Relaxed structures from a DFT study of the reaction Si3H8* → SiH3SiHSiH3* + H* on Si-terminated MnP-type RhSi(011) (axes b < a < c) precovered with 8.8 Cl per nm²

They can include metastable forms and reference structures, such as a clean host or a free molecule. Learned potentials proposed many of the starting structures, and made any amorphous part.

A slab (Cl14Rh48Si48), relaxed in rev-vdW-DF2 with the first 48 atoms held:
110
Lattice="13.2151 0 0 -5.5688 11.9845 0 0 0 27.5" pbc="T T F"
Si 12.645 1.027 6
Si 5.431 1.414 6
Si 7.949 4.023 6
Si 0.735 4.41 6
Si 3.253 7.019 6
Si 9.255 7.406 6
Si -1.443 10.016 6
Si 4.559 10.403 6
Rh 10.353 0.718 6.726
Rh 1.421 2.201 6.726
Rh 5.657 3.714 6.726
Rh 9.94 5.197 6.726
Rh 0.961 6.71 6.726
Rh 5.244 8.194 6.726
Rh -3.735 9.707 6.726
Rh 0.548 11.19 6.726
Rh 3.475 0.243 6.992
Rh 7.711 1.756 6.992
Rh -1.221 3.239 6.992
Rh 3.015 4.752 6.992
Rh 7.298 6.235 6.992
Rh -1.681 7.748 6.992
Rh 2.602 9.231 6.992
Rh 6.838 10.744 6.992
Si 3.701 2.543 7.718
Si 9.702 2.93 7.718
Si -0.995 5.539 7.718
Si 5.006 5.926 7.718
Si 7.524 8.535 7.718
Si 0.31 8.922 7.718
Si 2.828 11.531 7.718
Si -4.386 11.918 7.718
Si 0.161 2.173 8.795
Si 6.162 2.559 8.795
Si 8.68 5.169 8.795
Si 1.466 5.556 8.795
Si 3.984 8.165 8.795
Si -3.23 8.552 8.795
Si -0.712 11.161 8.795
Si 5.289 11.548 8.795
Rh 6.848 0.35 9.521
Rh 11.084 1.863 9.521
Rh 2.152 3.346 9.521
Rh 6.388 4.859 9.521
Rh -2.544 6.343 9.521
Rh 1.692 7.856 9.521
Rh 5.975 9.339 9.521
Rh -3.004 10.852 9.521
Rh 4.234 1.41 9.794
Rh 8.448 2.94 9.803
Rh -0.461 4.407 9.789
Rh 3.749 5.933 9.8
Rh 8.062 7.399 9.807
Rh -0.946 8.93 9.79
Rh 3.34 10.38 9.756
Rh 7.58 11.942 9.757
Si 9.087 0.72 10.52
Si 1.954 1.071 10.507
Si 4.397 3.728 10.518
Si 10.478 4.066 10.521
Si -0.297 6.726 10.516
Si 5.782 7.063 10.489
Si 8.235 9.73 10.484
Si 1.081 10.055 10.52
Si 5.644 0.42 11.597
Si 11.618 0.779 11.646
Si 0.958 3.398 11.598
Si 6.937 3.833 11.607
Si 9.485 6.399 11.612
Si 2.229 6.808 11.609
Si 4.751 9.485 11.599
Si -2.459 9.789 11.596
Rh 6.804 10.552 12.214
Rh 3.346 0.092 12.301
Rh 7.603 1.605 12.325
Rh -1.341 3.092 12.291
Rh 2.916 4.579 12.313
Rh -1.757 7.576 12.318
Rh 2.492 9.122 12.316
Rh 7.181 6.114 12.364
Rh 4.484 7.118 12.432
Rh 0.689 1.137 12.475
Rh 4.994 2.639 12.494
Rh 9.215 4.145 12.503
Rh 0.306 5.611 12.481
Rh 8.845 8.63 12.504
Rh -0.182 10.141 12.493
Rh 4.1 11.651 12.482
Si 6.52 8.356 13.02
Si 9.828 1.946 13.345
Si 2.76 2.244 13.339
Si 5.11 4.974 13.343
Si -1.919 5.235 13.349
Si 0.446 7.963 13.335
Si 1.849 11.26 13.322
Si -4.307 10.958 13.357
Cl 6.365 1.988 14.405
Cl -0.475 2.114 14.379
Cl 1.686 4.985 14.396
Cl 8.069 5.134 14.428
Cl -2.997 7.987 14.413
Cl 3.558 8.269 14.405
Cl -1.387 11.107 14.398
Cl 9.746 1.884 15.408
Cl 2.806 2.141 15.4
Cl 5.014 5.044 15.406
Cl -1.861 5.136 15.41
Cl 0.415 7.955 15.394
Cl -4.51 10.934 15.415
Cl 2.004 11.145 15.378
